DFT results

r2SCAN+rVV10//rev-vdW-DF2 predicts that the surface reaction RuH(PF2)2(PF3)2_ads → Ru(PF2)2(PF3)2_ads + H_ads on single-crystal Ru(0001) (remark: the same calculation in rev-vdW-DF2 missed its lab check; a bond is so stretched that an adsorbate may be little more than its pieces) has an ETS − EIS, with the adsorbed reactant as initial state of 0.04 eV.
r2SCAN+rVV10//rev-vdW-DF2 predicts that the elementary step MoOF* → MoF* + O* on N-covered Mo(110) with 7.1 preadsorbed N atoms per nm² (surface cell area 1.12 nm²) (remark: the same calculation in rev-vdW-DF2 missed its lab check on clean surfaces' barriers; the layer rearranges into a higher form than its reference, and a lower one may exist; the barrier may be too high, as the path starts above the reactants' lowest state; the saddle has no imaginary mode on a rigid slab) has an ETS − EIS, with the adsorbed reactant as initial state of 0.37 eV and an activation energy of the reverse reaction from the separately adsorbed products of 0.96 eV.